First-principles data

| compound | case | method | remark | energy of the transition state relative to the gas-phase reactant [eV] |
|---|---|---|---|---|
| reaction Al(C2H5)3* → Al(C2H5)2* + C2H5* on Al-terminated γ-TiAl(110) precovered with 7.3 Br per nm² | cell cross-section 1.37 nm^2 | r2SCAN+rVV10//rev-vdW-DF2 | the same calculation in rev-vdW-DF2 missed its lab check on clean surfaces' barriers; the layer has a lower arrangement that the search missed; the saddle has no imaginary mode on a rigid slab; the surface itself rearranges; may include a further rebuilding of the surface; any barrier to entering the layer is left out; the saddle is mainly another motion than the bond's breaking; the slab's lower magnetic state isn't used | -0.87 |
| decomposition of adsorbed HCOOH to adsorbed HCO and adsorbed OH on Mo(321) with 10.8 preadsorbed F atoms per nm² | cell cross-section 1.11 nm^2 | RPBE//rev-vdW-DF2 | any barrier to entering the layer is left out | 1.26 |